r²SCAN+rVV10 predicts that an unsupported 8-cation-layer (011) slab cleaved from ferroelectric o-Hf0.5Zr0.5O2 (Pca21) (1 O removed per 37 Å² on each side and 2 Cl added for each one removed, polar axis along [001], Hf and Zr on alternating planes, faces identified by the as-cut polarization) (remark: not checked against measurements; the film left that phase as it relaxed, and what it became depends on the search) has an avg. cation Bader charge, cation layer no. 7 from positive polar face of 2.67 e and an avg. cation Bader charge, cation layer no. 8 from positive polar face of 2.59 e.